When double perovskite Ba2LuRuO6 (starting from the P-1 structure) is calculated with SOGGA (remark: not the ground state), the total energy with respect to the Fm-3m structure is 0.00 meV per atom. When Ba2BiTaO6 (C2/m, #12) is calculated with MACE-MPA-0 (machine-learned potential), the total energy with respect to the Fm-3m structure is -15.39 meV per atom.